Calculated properties

PBEsol gives the band of the antisymmetric C-H stretch of CH2 bonded to C and N (the lower in wavenumber of 2 such; one mode per cell) at the reacting site after the step Hf(NEtMe)4 → Hf(NEtMe)3* + NEtMe* on clean Si(100)-p(2×2) with buckled dimers (computational cell 1.2 nm² in area) (remark: the product may have lower forms) a harmonic wavenumber of 2867 cm-1.
rev-vdW-DF2 gives the band of the bend of CH bonded to two C and Hf (mixed with the C-C stretch of CH bonded to two C and Hf; the 3rd highest in wavenumber of 6 such; 2 modes per cell) at the reacting site after the step O-Hf(C5H5)(NMe2)2* → O-HfH(C5H5)(NMe2)* + MeN=CH2 (earlier: HfCp(NMe2)3 binds at O-H and loses NMe2 as HNMe2) on (101) surface of α-cristobalite SiO2 with 4.9 Q³ silanols/nm² (computational cell 1.6 nm² in area) (remark: such values missed their lab check in r2SCAN+rVV10; the product may have lower forms) a harmonic wavenumber (intensity-weighted mean) of 1047 cm-1.
r²SCAN+rVV10 predicts that the band of the bend of SiH bonded to two Ge (the higher in wavenumber of 2 such; one mode per cell) at the reacting site after the step Cl* + H* → HCl(g) (with both atoms from the first of two neighbouring top atoms that aren't dimerised (SiH-Cl and SiH-H); each site atom also has an outer H) on otherwise H-covered Ge(001)-2×1, with its top layer of Si (computational cell 2.6 nm² in area) (remark: the product may have lower forms) has a harmonic wavenumber of 642 cm-1 and a harmonic wavenumber with D in place of H of 484 cm-1.
HSE06 at r²SCAN's lattice gives the H-As pair (H(i)–As(Si)) in 4H-SiC (P6_3mc, No. 186) (4H polytype, charge 0, Cs symmetry, local vibrational mode: the 3rd highest of 3) a harmonic wavenumber of 1448 cm-1.
RPBE at r²SCAN's lattice predicts that the Sn-Si pair (Sn(Hf)–Si(Hf)) in m-HfO2 (charge 0, C1 symmetry, local vibrational mode: the 2nd highest of 3) (remark: its lab check passed, but had no case like this; may lie within the host's longitudinal optical band) has a harmonic wavenumber of 820 cm-1.
PBEsol gives the band of the rock of CH3 bonded to N (the 2nd highest in wavenumber of 3 such; 6 modes per cell) at the reacting site after the step Hf(NEtMe)4 → Hf(NEtMe)3* + NEtMe* on clean β-Si3N4(0001) surface (computational cell 1.5 nm² in area) (remark: such values missed their lab check in r2SCAN+rVV10; the product may have lower forms) a harmonic wavenumber (intensity-weighted mean) of 1121 cm-1.
PBEsol predicts that the band of the Al-O stretch of OH bonded to two Al (one mode per cell) at the reacting site after the step O-H* + MoF6 → O-MoF5* + HF on (0001)-oriented α-Al2O3 with a hydroxylated surface (15.3 bridging OH sites/nm²) (computational cell 1.4 nm² in area) (remark: such values missed their lab check in r2SCAN+rVV10; the product may have lower forms; less sure, as it couples to atoms that were held) has a harmonic wavenumber of 685 cm-1.
RPBE at r²SCAN's lattice gives P on Si's site next to interstitial H in Si2N2O (Cmc21) (charge 0, C1 symmetry, local vibrational mode: the highest of 4, mainly a stretch of P-H) a harmonic wavenumber of 2319 cm-1.
rev-vdW-DF2 predicts that the band of the scissor of NH2 bonded to Ga (the 4th highest in wavenumber of 4 such; 3 modes per cell) on GaN(0001) surface with 75% of the surface Ga sites terminated by NH2 and 25% by NH3 (computational cell 1.0 nm² in area) (remark: the slab has an unscreened polarization field) has a harmonic wavenumber (intensity-weighted mean) of 1480 cm-1.